crystal, system, method, remark, "ΔEB(Ga 1s, initial state) with respect to the pristine-film Ga average [eV]", initial-state Ga 1s core-level shift (CLS) from the same atom's binding energy in the pristine structure [eV]
amorphous InGaZnO4, "Ga atom (neighbours O at 1.83, 1.84 and 1.86 Å; H at 1.60 Å; nearest metal Zn at 2.87 Å; 1.6 Å from the defect) at an O vacancy holding one H (charge +1; as H on metal; the missing O was bonded to 1 In, 1 Ga and 1 Zn; nearest metals Ga at 1.7 Å, Zn at 2.1 Å, In at 2.3 Å, Zn at 2.8 Å and Zn at 3.0 Å)", DFT (r2SCAN), "not checked against measurements; a learned potential made the glass; without the cell's charged background, about 0.2 eV higher per unit of positive charge; with the core hole its sign may differ", 0.27, 0.47